Calculated properties

Within DFT-r2SCAN, an O atom (bonded to 2 In and 2 Ga; 3.66 Å from the defect) at an O vacancy holding one H (charge +1; as H on metal; the missing O was bonded to 3 In and 1 Ga; nearest metals In at 1.9 Å, In at 2.1 Å, Ga at 2.4 Å, In at 2.4 Å and Ga at 3.3 Å) in amorphous InGaZnO4 (remark: not checked against measurements; a learned potential made the glass; includes a lasting rearrangement of the glass; without the cell's charged background, about 0.2 eV higher per unit of positive charge; with the core hole its sign may differ) is found to have a ΔEB(O 1s, initial state) with respect to the pristine-film O average of 0.06 eV and a defect-induced initial-state shift in the O 1s binding energy of the same atom of -0.13 eV.